Relaxed structures from a DFT study of WCl6 adsorbed on Si-terminated tetragonal WSi2(112) precovered with 4.8 CH3 per nm²

They can include metastable forms and reference structures, such as a clean host or a free molecule. Learned potentials proposed many of the starting structures, and made any amorphous part.

A slab (C6Cl6H18Si60W25, net moment 0.6 μB), relaxed in rev-vdW-DF2 with the first 48 atoms held:
115
Lattice="12.8777 0 0 -3.2607 9.6582 0 0 0 27.5" pbc="T T F"
Si 3.079 3.092 6
Si 9.518 3.092 6
Si -0.154 6.311 6
Si 6.285 6.311 6
Si 3.051 9.531 6
Si 9.49 9.531 6
Si 5.51 2.3 6.67
Si 11.949 2.3 6.67
Si 2.276 5.519 6.67
Si 8.715 5.519 6.67
Si -0.957 8.739 6.67
Si 5.482 8.739 6.67
W 1.479 1.485 7.322
W 7.918 1.485 7.322
W 4.685 4.705 7.322
W 11.124 4.705 7.322
W 1.451 7.924 7.322
W 7.89 7.924 7.322
Si 3.887 0.671 7.973
Si 10.326 0.671 7.973
Si 0.654 3.89 7.973
Si 7.093 3.89 7.973
Si 3.86 7.109 7.973
Si 10.299 7.109 7.973
Si 3.085 3.098 8.643
Si 9.524 3.098 8.643
Si -0.148 6.317 8.643
Si 6.29 6.317 8.643
Si 3.057 9.537 8.643
Si 9.496 9.537 8.643
W 5.493 2.283 9.294
W 11.932 2.283 9.294
W 2.26 5.503 9.294
W 8.699 5.503 9.294
W -0.973 8.722 9.294
W 5.465 8.722 9.294
Si 1.462 1.468 9.946
Si 7.901 1.468 9.946
Si 4.668 4.688 9.946
Si 11.107 4.688 9.946
Si 1.435 7.907 9.946
Si 7.874 7.907 9.946
Si 3.893 0.676 10.616
Si 10.332 0.676 10.616
Si 0.66 3.896 10.616
Si 7.099 3.896 10.616
Si 3.866 7.115 10.616
Si 10.304 7.115 10.616
W 3.087 3.103 11.257
W 9.525 3.099 11.25
W -0.149 6.321 11.254
W 6.293 6.321 11.261
W 3.059 9.539 11.252
W 9.496 9.538 11.261
Si 5.51 2.304 11.887
Si 11.951 2.298 11.891
Si 2.277 5.524 11.889
Si 8.713 5.526 11.897
Si -0.961 8.742 11.892
Si 5.487 8.738 11.897
Si 1.453 1.462 12.81
Si 7.89 1.459 12.788
Si 4.661 4.684 12.802
Si 11.095 4.676 12.795
Si 1.42 7.899 12.797
Si 7.87 7.906 12.826
W 3.909 0.695 13.13
W 10.344 0.695 13.146
W 0.675 3.914 13.131
W 7.114 3.907 13.135
W 3.875 7.133 13.136
W 10.322 7.128 13.147
Si 3.044 3.061 13.867
Si 9.478 3.052 13.855
Si -0.187 6.271 13.865
Si 6.249 6.278 13.878
Si 3.007 9.501 13.856
Si 9.462 9.503 13.893
Si 5.559 2.345 14.518
Si 11.964 2.391 14.518
Si 8.812 5.505 14.538
Si 2.315 5.574 14.52
Si -0.867 8.755 14.517
Si 5.458 8.846 14.534
C 5.554 2.33 16.414
C 11.928 2.576 16.396
C 8.79 5.345 16.422
C 2.299 5.559 16.417
C -0.689 8.732 16.396
C 5.299 8.829 16.419
H -1.094 3.644 16.633
H 0.38 8.611 16.636
H 8.317 4.401 16.731
H 4.367 8.336 16.73
H 2.235 0.034 16.82
H 8.581 0.201 16.81
H 4.796 1.644 16.82
H 6.548 2.025 16.781
H 0.013 2.257 16.826
H 5.358 3.348 16.789
H 1.611 4.801 16.818
H 3.317 5.358 16.79
H 9.817 5.389 16.82
H 1.996 6.55 16.791
H 11.129 1.984 16.865
H 8.234 6.185 16.864
H -1.267 7.926 16.869
H 6.152 8.296 16.864
Cl 8.797 8.84 16.968
Cl 0.833 0.842 19.265
Cl 10.418 0.831 19.299
Cl -2.434 7.206 19.304
Cl 7.164 7.209 19.298
W 8.808 8.855 19.35
Cl 8.819 8.868 21.637

A slab (C6Cl6H18Si60W25, net moment 1 μB), relaxed in rev-vdW-DF2 with the first 48 atoms held:
115
Lattice="12.8777 0 0 -3.2607 9.6582 0 0 0 27.5" pbc="T T F"
Si 3.079 3.092 6
Si 9.518 3.092 6
Si -0.154 6.311 6
Si 6.285 6.311 6
Si 3.051 9.531 6
Si 9.49 9.531 6
Si 5.51 2.3 6.67
Si 11.949 2.3 6.67
Si 2.276 5.519 6.67
Si 8.715 5.519 6.67
Si -0.957 8.739 6.67
Si 5.482 8.739 6.67
W 1.479 1.485 7.322
W 7.918 1.485 7.322
W 4.685 4.705 7.322
W 11.124 4.705 7.322
W 1.451 7.924 7.322
W 7.89 7.924 7.322
Si 3.887 0.671 7.973
Si 10.326 0.671 7.973
Si 0.654 3.89 7.973
Si 7.093 3.89 7.973
Si 3.86 7.109 7.973
Si 10.299 7.109 7.973
Si 3.085 3.098 8.643
Si 9.524 3.098 8.643
Si -0.148 6.317 8.643
Si 6.29 6.317 8.643
Si 3.057 9.537 8.643
Si 9.496 9.537 8.643
W 5.493 2.283 9.294
W 11.932 2.283 9.294
W 2.26 5.503 9.294
W 8.699 5.503 9.294
W -0.973 8.722 9.294
W 5.465 8.722 9.294
Si 1.462 1.468 9.946
Si 7.901 1.468 9.946
Si 4.668 4.688 9.946
Si 11.107 4.688 9.946
Si 1.435 7.907 9.946
Si 7.874 7.907 9.946
Si 3.893 0.676 10.616
Si 10.332 0.676 10.616
Si 0.66 3.896 10.616
Si 7.099 3.896 10.616
Si 3.866 7.115 10.616
Si 10.304 7.115 10.616
W 3.082 3.101 11.239
W -0.161 6.309 11.234
W 6.295 6.312 11.246
W 9.497 9.541 11.249
W 9.521 3.104 11.258
W 3.071 9.549 11.253
Si 5.513 2.296 11.86
Si 11.943 2.316 11.898
Si 8.727 5.516 11.896
Si 2.24 5.554 11.894
Si -0.93 8.709 11.893
Si 5.478 8.74 11.889
Si 1.451 1.458 12.771
Si 7.907 1.46 12.793
Si 4.637 4.682 12.764
Si 11.155 4.744 12.791
Si 7.862 7.89 12.793
W 3.908 0.694 13.137
W 10.349 0.686 13.134
W 0.684 3.917 13.146
W 3.884 7.125 13.136
W 10.319 7.147 13.147
Si 1.315 7.79 13.07
W 7.108 3.914 13.152
Si 3.03 3.054 13.829
Si 9.501 3.07 13.84
Si 6.246 6.26 13.837
Si 9.441 9.511 13.844
Si 3.02 9.464 13.865
Si -0.294 6.176 14.335
Si 5.476 2.392 14.402
Si 12.022 2.312 14.531
Si 2.384 5.499 14.507
Si 8.724 5.603 14.534
Si 5.654 8.677 14.533
Si -1.001 8.869 14.508
C -0.53 5.954 16.229
C 11.946 2.195 16.428
C 2.654 5.475 16.385
C 8.62 5.572 16.43
C 5.931 8.416 16.392
C -1.054 9.163 16.383
H 2.012 0.579 16.535
H -0.276 4.928 16.528
H -1.57 6.167 16.507
H 6.986 8.117 16.509
Cl 4.865 2.644 16.622
H 3.728 5.298 16.557
H 11.426 1.278 16.742
Cl 8.067 2.046 16.716
H 11.397 3.056 16.84
H 9.411 4.925 16.839
H 7.654 5.173 16.773
H 2.405 6.455 16.82
H 0.116 6.639 16.797
H 8.763 6.586 16.836
H 5.284 7.628 16.801
H -0.077 8.945 16.84
H 0.085 2.201 16.852
H 2.079 4.689 16.895
H -1.837 8.579 16.887
Cl 2.687 9.215 17.006
H 5.772 9.343 16.956
W 6.394 1.507 18.273
Cl 6.665 3.574 19.262
Cl 4.486 1.092 19.5
Cl 7.805 0.425 19.687

A slab (C6Cl6H18Si60W25, net moment 1.2 μB), relaxed in rev-vdW-DF2 with the first 48 atoms held:
115
Lattice="12.8777 0 0 -3.2607 9.6582 0 0 0 27.5" pbc="T T F"
Si 3.079 3.092 6
Si 9.518 3.092 6
Si -0.154 6.311 6
Si 6.285 6.311 6
Si 3.051 9.531 6
Si 9.49 9.531 6
Si 5.51 2.3 6.67
Si 11.949 2.3 6.67
Si 2.276 5.519 6.67
Si 8.715 5.519 6.67
Si -0.957 8.739 6.67
Si 5.482 8.739 6.67
W 1.479 1.485 7.322
W 7.918 1.485 7.322
W 4.685 4.705 7.322
W 11.124 4.705 7.322
W 1.451 7.924 7.322
W 7.89 7.924 7.322
Si 3.887 0.671 7.973
Si 10.326 0.671 7.973
Si 0.654 3.89 7.973
Si 7.093 3.89 7.973
Si 3.86 7.109 7.973
Si 10.299 7.109 7.973
Si 3.085 3.098 8.643
Si 9.524 3.098 8.643
Si -0.148 6.317 8.643
Si 6.29 6.317 8.643
Si 3.057 9.537 8.643
Si 9.496 9.537 8.643
W 5.493 2.283 9.294
W 11.932 2.283 9.294
W 2.26 5.503 9.294
W 8.699 5.503 9.294
W -0.973 8.722 9.294
W 5.465 8.722 9.294
Si 1.462 1.468 9.946
Si 7.901 1.468 9.946
Si 4.668 4.688 9.946
Si 11.107 4.688 9.946
Si 1.435 7.907 9.946
Si 7.874 7.907 9.946
Si 3.893 0.676 10.616
Si 10.332 0.676 10.616
Si 0.66 3.896 10.616
Si 7.099 3.896 10.616
Si 3.866 7.115 10.616
Si 10.304 7.115 10.616
W 3.075 3.088 11.278
W 9.534 3.094 11.296
W -0.158 6.314 11.266
W 6.29 6.323 11.258
W 3.059 9.541 11.265
W 9.495 9.535 11.276
Si 5.514 2.295 11.887
Si 2.269 5.527 11.888
Si 8.72 5.531 11.907
Si -0.966 8.726 11.873
Si 5.484 8.743 11.888
Si 11.927 2.294 12.014
Si 1.524 1.441 12.575
Si 4.659 4.696 12.745
Si 7.864 1.456 12.798
Si 11.141 4.711 12.783
Si 1.441 7.883 12.755
Si 7.86 7.903 12.758
W 3.923 0.682 13.138
W 7.079 3.916 13.111
W 3.874 7.128 13.127
W 10.307 0.631 13.169
W 0.734 3.91 13.15
W 10.311 7.16 13.19
Si 9.377 3.221 13.844
Si 6.242 6.266 13.849
Si 3.11 3.053 13.869
Si -0.14 6.2 13.914
Si 3.017 9.473 13.873
Si 9.436 9.533 13.897
Si -0.661 8.577 14.402
Si 5.579 2.35 14.53
Si 2.484 5.484 14.528
Si 5.528 8.667 14.516
Si 8.605 5.647 14.589
Si 0.538 2.071 14.782
H 10.501 1.112 15.175
C 10.114 2.19 15.265
H 10.965 2.748 15.69
H 9.314 2.109 16.019
C 5.555 2.273 16.428
C 8.274 5.299 16.435
C 2.555 5.492 16.417
C 5.519 8.672 16.416
H 7.594 4.436 16.489
C 0.87 1.953 16.637
Cl -0.046 8.71 16.613
H 3.603 5.344 16.728
H 4.848 1.517 16.798
H 1.935 1.752 16.834
H 6.561 2.031 16.807
H 5.274 3.259 16.833
Cl -1.09 5.599 16.782
H 2.229 6.478 16.784
H 4.888 7.858 16.802
H 6.544 8.549 16.803
H 5.121 9.624 16.802
H 1.923 4.725 16.884
H 7.796 6.161 16.921
H 9.199 5.076 16.983
H 0.288 1.146 17.104
H 0.6 2.917 17.098
Cl 9.641 8.144 17.087
W -1.388 7.388 18.323
Cl 0.642 6.843 19.286
Cl -1.476 9.324 19.576
Cl 10.239 6.124 19.741

A slab (C6Cl6H18Si60W25, net moment 1.1 μB), relaxed in rev-vdW-DF2 with the first 48 atoms held:
115
Lattice="12.8777 0 0 -3.2607 9.6582 0 0 0 27.5" pbc="T T F"
Si 3.079 3.092 6
Si 9.518 3.092 6
Si -0.154 6.311 6
Si 6.285 6.311 6
Si 3.051 9.531 6
Si 9.49 9.531 6
Si 5.51 2.3 6.67
Si 11.949 2.3 6.67
Si 2.276 5.519 6.67
Si 8.715 5.519 6.67
Si -0.957 8.739 6.67
Si 5.482 8.739 6.67
W 1.479 1.485 7.322
W 7.918 1.485 7.322
W 4.685 4.705 7.322
W 11.124 4.705 7.322
W 1.451 7.924 7.322
W 7.89 7.924 7.322
Si 3.887 0.671 7.973
Si 10.326 0.671 7.973
Si 0.654 3.89 7.973
Si 7.093 3.89 7.973
Si 3.86 7.109 7.973
Si 10.299 7.109 7.973
Si 3.085 3.098 8.643
Si 9.524 3.098 8.643
Si -0.148 6.317 8.643
Si 6.29 6.317 8.643
Si 3.057 9.537 8.643
Si 9.496 9.537 8.643
W 5.493 2.283 9.294
W 11.932 2.283 9.294
W 2.26 5.503 9.294
W 8.699 5.503 9.294
W -0.973 8.722 9.294
W 5.465 8.722 9.294
Si 1.462 1.468 9.946
Si 7.901 1.468 9.946
Si 4.668 4.688 9.946
Si 11.107 4.688 9.946
Si 1.435 7.907 9.946
Si 7.874 7.907 9.946
Si 3.893 0.676 10.616
Si 10.332 0.676 10.616
Si 0.66 3.896 10.616
Si 7.099 3.896 10.616
Si 3.866 7.115 10.616
Si 10.304 7.115 10.616
W 9.54 3.114 11.238
W 6.29 6.32 11.246
W 3.044 9.525 11.227
W 3.082 3.1 11.252
W -0.146 6.317 11.261
W 9.499 9.54 11.259
Si 5.533 2.266 11.891
Si 11.949 2.303 11.9
Si 2.262 5.534 11.863
Si 8.716 5.523 11.88
Si -0.947 8.736 11.905
Si 5.45 8.77 11.883
Si 1.458 1.461 12.801
Si 4.67 4.673 12.758
Si 11.103 4.686 12.806
Si 7.856 7.896 12.792
Si 1.481 7.961 12.782
Si 7.773 1.338 13.045
W 3.909 0.706 13.149
W 10.332 0.685 13.124
W 7.114 3.906 13.124
W 3.902 7.142 13.131
W 10.309 7.13 13.134
W 0.677 3.91 13.176
Si 9.46 3.035 13.81
Si 6.268 6.256 13.846
Si 3.058 3.035 13.869
Si -0.181 6.303 13.86
Si 9.45 9.497 13.862
Si 2.898 9.375 14.342
Si 2.474 5.466 14.378
Si 5.558 2.35 14.498
Si 8.762 5.555 14.513
Si 5.591 8.698 14.499
Si -0.939 8.788 14.544
Si 11.942 2.321 14.557
C 2.569 9.133 16.217
C 11.582 2.061 16.406
C 5.625 2.65 16.37
C 8.764 5.526 16.409
C 5.823 8.637 16.387
C -1.062 8.662 16.433
H 10.732 1.371 16.49
H 5.468 3.729 16.529
H 2.561 8.063 16.461
H 1.597 9.567 16.483
Cl 3.152 5.576 16.575
H 6.886 8.425 16.584
H 6.628 2.393 16.747
H -1.952 8.08 16.714
H 8.038 4.804 16.812
H 9.773 5.268 16.768
H 8.52 6.53 16.793
H -0.177 8.145 16.836
H 3.334 9.615 16.842
H 5.59 9.612 16.843
H 2.14 0.004 16.886
H -0.426 1.63 16.922
H 4.865 2.101 16.942
Cl 2 2.621 16.914
H 11.335 3.012 16.897
H 5.204 7.861 16.86
Cl -0.096 5.203 17.049
W 1.722 4.467 18.349
Cl 3.704 3.907 19.402
Cl 1.718 6.51 19.411
Cl 0.404 3.354 19.823

A slab (C6Cl6H18Si60W25, net moment 1 μB), relaxed in rev-vdW-DF2 with the first 48 atoms held:
115
Lattice="12.8777 0 0 -3.2607 9.6582 0 0 0 27.5" pbc="T T F"
Si 3.079 3.092 6
Si 9.518 3.092 6
Si -0.154 6.311 6
Si 6.285 6.311 6
Si 3.051 9.531 6
Si 9.49 9.531 6
Si 5.51 2.3 6.67
Si 11.949 2.3 6.67
Si 2.276 5.519 6.67
Si 8.715 5.519 6.67
Si -0.957 8.739 6.67
Si 5.482 8.739 6.67
W 1.479 1.485 7.322
W 7.918 1.485 7.322
W 4.685 4.705 7.322
W 11.124 4.705 7.322
W 1.451 7.924 7.322
W 7.89 7.924 7.322
Si 3.887 0.671 7.973
Si 10.326 0.671 7.973
Si 0.654 3.89 7.973
Si 7.093 3.89 7.973
Si 3.86 7.109 7.973
Si 10.299 7.109 7.973
Si 3.085 3.098 8.643
Si 9.524 3.098 8.643
Si -0.148 6.317 8.643
Si 6.29 6.317 8.643
Si 3.057 9.537 8.643
Si 9.496 9.537 8.643
W 5.493 2.283 9.294
W 11.932 2.283 9.294
W 2.26 5.503 9.294
W 8.699 5.503 9.294
W -0.973 8.722 9.294
W 5.465 8.722 9.294
Si 1.462 1.468 9.946
Si 7.901 1.468 9.946
Si 4.668 4.688 9.946
Si 11.107 4.688 9.946
Si 1.435 7.907 9.946
Si 7.874 7.907 9.946
Si 3.893 0.676 10.616
Si 10.332 0.676 10.616
Si 0.66 3.896 10.616
Si 7.099 3.896 10.616
Si 3.866 7.115 10.616
Si 10.304 7.115 10.616
W 3.084 3.092 11.245
W 9.523 3.101 11.257
W -0.151 6.319 11.252
W 6.282 6.321 11.267
W 3.057 9.526 11.261
W 9.502 9.544 11.269
Si 5.473 2.308 11.919
Si 11.946 2.301 11.898
Si 2.29 5.483 11.892
Si 8.713 5.521 11.889
Si -0.965 8.74 11.908
Si 5.472 8.738 11.892
Si 1.481 1.488 12.64
Si 4.687 4.682 12.701
Si 7.883 1.444 12.797
Si 11.101 4.675 12.78
Si 1.42 7.92 12.752
Si 7.855 7.9 12.81
W 10.338 0.698 13.12
W 7.119 3.912 13.134
W 10.308 7.119 13.137
W 3.91 0.704 13.158
W 0.688 3.916 13.156
W 3.875 7.124 13.185
Si -0.221 6.301 13.841
Si 9.47 3.055 13.861
Si 6.248 6.251 13.874
Si 3.037 9.465 13.889
Si 9.454 9.503 13.865
Si 2.665 2.631 14.413
Si 2.199 5.607 14.414
Si 5.743 2.182 14.521
Si 11.871 2.454 14.544
Si 8.746 5.588 14.533
Si 5.665 8.711 14.533
Si -0.851 8.708 14.561
C 2.619 2.535 16.304
C 5.942 2.25 16.405
C 11.76 2.406 16.443
C 8.727 5.552 16.428
C -1.002 8.582 16.45
C 5.981 8.887 16.39
H 7.074 8.972 16.509
H 3.006 1.567 16.648
H 7.013 2.098 16.624
Cl 1.359 5.607 16.645
H 8.787 0.168 16.744
H 1.612 2.711 16.702
H 3.268 3.323 16.718
H -1.477 7.631 16.731
H 10.777 2.034 16.767
H 5.661 3.249 16.773
H 7.976 4.852 16.82
H 9.724 5.261 16.798
H 8.507 6.562 16.811
H -1.62 9.408 16.834
H 5.362 1.486 16.937
H -0.346 1.74 16.858
H -0.954 3.414 16.855
H -0.009 8.638 16.921
Cl 4.601 5.713 16.965
H 5.606 8.057 16.997
Cl 2.758 8.47 17.084
W 2.899 6.523 18.393
Cl 2.823 4.457 19.411
Cl 1.014 7.189 19.549
Cl 4.376 7.45 19.854
